DFT results

We ran CCSD(T)//ωB97X-D3(BJ) on the reaction CFCl2Br(g) → CFCl2(g) + Br(g) (remark: not checked against measurements) and found that its ΔE_diss(0 K) is 2.51 eV. We ran B2GP-PLYP-D3(BJ)//ωB97X-D3(BJ) on the gas-phase dissociation SiHMe(OEt)2 → SiHMe(OEt) + OEt (remark: not checked against measurements; a structure keeps a stray imaginary mode) and found that its ΔE_diss(0 K) is 5.08 eV.